Computed values

## orthorhombic Hg2CdZnMg2Te6 in Pmm2, SL with (m, n) = (1, 1)
PET-OMAD-S (machine-learned potential) results
bulk modulus K: 40 GPa

## tetragonal Pb2Sn2Se2TeS in P4/mmm, SL with (m, n) = (2, 2)
SevenNet-l3i5 (machine-learned potential) results
average volume per atom: 29.6 Å³/atom

## GaS, 2D form, bilayer, 180° twist, S above a hollow site
optB88-vdW results
interlayer binding energy of the bilayer: 0.378 J/m^2

## Bi2Te3, sheet
HSE06@PBE results
calculated band gap: 1.51 eV

## trigonal Zr2SeTe3 in P3m1
LDA results
remark: doubtful: it includes the strain energy of another functional's geometry
ΔH_f: -1.00 eV per atom

## hexagonal TaHfN2 in P-6m2
PBE results
average volume per atom: 11.2 Å³/atom

## monoclinic Ba2AsPBr2 in Pc, SL with (m, n) = (2, 2)
PBEsol results
average volume per atom: 32.3 Å³/atom

## rhombohedral RuZrPbSnO6 in R3m, SL with (m, n) = (2, 2)
PBE results
ΔH_f: -1.71 eV per atom

## C, 2D form, 2L, θ = 0°, C-over-hollow registry
r²SCAN results
remark: doubtful
E_vac − E_F: 4.34 eV

## orthorhombic AlIrY in Imma
WC results
calculated band gap: 0.00 eV

## SbGaSe2S, 2D form, bilayer, one layer rotated by 180°, Se directly above S
LDA results
remark: doubtful
CBM depth below vacuum: 4.95 eV

## monoclinic ZnCd3S2TeSe in Pm, SL with (m, n) = (3, 3)
PET-MAD-S 1.6 (machine-learned potential) results
average volume per atom: 26.9 Å³/atom

## tetragonal SnHfBaSrO6 in P4mm, SL with (m, n) = (1, 1)
MS2 results
hole effective mass (harmonic mean over directions): 1.401 m₀

## hexagonal VNbTa4N6 in P-6, SL with (m, n) = (1, 1)
LDA results
remark: doubtful: it includes the strain energy of another functional's geometry
ΔH_f: -1.51 eV per atom

## AgYTe2 in I-42d
PBE results
hole effective mass (harmonic mean over directions): 1.226 m₀

## hexagonal V2Cs2I3Br3 in P-6m2, SL with (m, n) = (1, 1)
r2SCAN+rVV10 results
total magnetic moment per atom: 0.60 μ_B/atom